Calculated properties

HfZrTi₂As₂ [Cmcm, orthorhombic] by r2SCAN meta-GGA => lattice parameter a 5.328 Å, b-axis length 14.77 Å, lattice parameter c 5.328 Å, crystallographic density D_x 8.165 g/cc, mean NN distance 2.704 Å, Hf–neighbour distance averaged over the 5 closest atoms 2.771 Å
MgY₃Ag₄ [P4/mmm, tetragonal], Cu at the Ag position (CuAg), 1 in 16 by r2SCAN meta-GGA => lattice parameter a 5.005 Å, lattice parameter c 7.148 Å, average distance from the dopant site to its 14 nearest neighbors 3.258 Å, ΔV/V (per-atom volumes) -0.785 %